Computed values

formula	case	method	remark	surface-normal component of the infrared intensity per cell [km/mol]
SiO2(101) (α-cristobalite, 4.9 single silanols/nm²)	band of the C-H stretch of CH3 bonded to N (the lower in wavenumber of 2 such; one mode per cell) at the reacting site after the step La-O-H* + Hf(NMe2)4 → La-O-Hf(NMe2)3* + HNMe2 (earlier: LaCp3 binds at O-H and loses Cp as CpH, then H2O replaces the grafted group's Cp with OH, releasing CpH (twice)), cell area 1.6 nm²	r²SCAN+rVV10	not checked against measurements; other bonds also changed, which the equation doesn't show; the product may have lower forms	0.2